Co3B2 in P4/mbm, tetragonal, at 6 GPa | r²SCAN-L | magnetization M: 0.22 μB/atom
CoMn3Y2Si4 in P-4m2, tetragonal | DFT (PBEsol) | magnetization M: 0.50 μB/atom